Calculated properties

r²SCAN run on Hg4TeS3 (P-43m) finished: volume = 28.3 Å³/atom